According to HSE, a substitutional niobium impurity at the zirconium site complexed with a substitutional lanthanum impurity at the zirconium site (NbZr–LaZr) in monoclinic ZrO₂ (P2₁/c) (charge -1, spin 1/2, about C1 symmetry, nucleus: O with 1 Nb at 2.04 Å and 2 Zr at 2.10 to 2.14 Å, 2.04 Å from the atom with the most spin) has an isotropic hyperfine interaction with the oxygen-17 nucleus of 3.26 MHz, a uniaxial hyperfine constant b of the oxygen-17 nucleus (A∥ = a + 2b) of -3.69 MHz, a ¹⁷O C_Q of -1.70 MHz, a η_Q of 0.84, a spin density integrated over the atom's Voronoi cell of 0.031 electrons and a PAW-sphere p spin population of the atom of 0.004 electrons.

According to PBEsol on HSE06 geometries, Sc on Hf's site next to Si on Hf's site in monoclinic HfO2 (P21/c) (charge -2, spin 1/2, about C1 symmetry, nucleus: O with 3 Hf at 2.07 to 2.13 Å, 2.8 Å from the atom with the most spin) has an isotropic hyperfine interaction with the oxygen-17 nucleus of -39.5 MHz, a uniaxial hyperfine constant b of the oxygen-17 nucleus (A∥ = a + 2b) of -3.97 MHz, a ¹⁷O C_Q of 0.77 MHz and a spin density integrated over the atom's Voronoi cell of 0.049 electrons.